Calculated properties

Q: What does r²SCAN give for an H atom (of a hydroxyl; nearest O at 0.975 and 1.90 Å; its O has Zn at 1.97 Å (which has 4 O), In at 2.22 Å (5 O), In at 2.46 Å (3 O)) at interstitial H (charge -1; as a hydroxyl; nearest metals Zn at 2.5 Å, In at 2.5 Å, In at 2.6 Å, Zn at 2.6 Å and In at 3.6 Å) in amorphous InGaZnO4 of low density (5.24 g/cm³) (remark: such values missed their lab check, which had only other elements; a learned potential made the glass; metals trap two of the electrons, and in HSE06 such forms are almost never as stable as charge +1; includes a lasting rearrangement of the glass)?
A: The nuclear quadrupole coupling constant C_Q of ²H is 0.265 MHz and the asymmetry ηQ of the quadrupole coupling tensor is 0.05.